First-principles data

According to r2SCAN on HSE06 geometries, a Pt atom occupying an Al lattice site (Pt_Al) in 2H-aluminum nitride (charge -2, spin 1/2, about C1 symmetry, nucleus: Al with 4 N at 1.80 to 1.91 Å, 3.0 Å from the atom with the most spin) (remark: the isotropic part lacks core polarization) has a ²⁷Al isotropic hyperfine coupling constant of 19.7 MHz and a ²⁷Al anisotropic hyperfine constant b (A∥ = a + 2b) of 1.71 MHz.